* gas-phase protolysis Ir(EtCp)(cod) + HCOOH → Ir(HCOO)(cod) + EtCpH, EtCpH: 1-ethylcyclopentadiene, cod: 1,5-cyclooctadiene: ωB97X-D3(BJ) Ir-C distance (reacting bond in the first reactant) 2.21 Å, Ir-C Mayer bond order (reacting bond in the first reactant) 1.95, Hirshfeld charge on the Ir in the first reactant 0.19 e, H-O distance (reacting bond in the second reactant) 0.97 Å, H-O Mayer bond order (reacting bond in the second reactant) 0.95
* the gas-phase ligand exchange IrCp(CO)2 + Al(CH3)3 → Ir(CH3)(CO)2 + Al(CH3)2Cp: ωB97X-D3(BJ) Ir-C distance (reacting bond in the first reactant) 2.24 Å, Ir-C Mayer bond order (reacting bond in the first reactant) 1.81, Hirshfeld charge on the Ir in the first reactant 0.04 e, Al-C distance (reacting bond in the second reactant) 1.96 Å, Al-C Mayer bond order (reacting bond in the second reactant) 1.05, Hirshfeld charge on the Al in the second reactant 0.59 e